DFT results

[r²SCAN+rVV10] initially bare Ge(100), with buckled dimers (p(2×2)), after adsorbing 0.8 HCl per nm², 1.28 nm² cell (remark: this method missed its lab check on level shifts): valence band maximum of the slab's upper half relative to vacuum = -5.24 eV, conduction band minimum of the slab's upper half relative to vacuum = -4.77 eV